Calculated properties

According to HISS, the tetragonal Cu2NiCo2(110) surface (I4mm) (3.5 Å thick layer) (remark: doubtful: the cells may be in different spin or electronic states, so their differences needn't come from the stated change) has a DOS within ~0.2 eV of EF of 0.199 states/eV per atom, a spin polarisation near the Fermi level of 21.33 % and a maximum local spin moment of 1.961 Bohr magnetons. At the DFT-HSE06 level, a neutral Sn vacancy (site 2 of 6) in Sn6Ge3Si (Cm) (30-atom cell) shows a DOS within ~0.4 eV of EF of 0.212 states/eV per atom.